DFT results

La6Ga2BC (space group Cm)
functional: DFT-PBEsol
remark: doubtful: the cell and its end members may not have kept one structure
energy of mixing from La3GaC and La3GaB in the C2/m structure: 9.889 meV/atom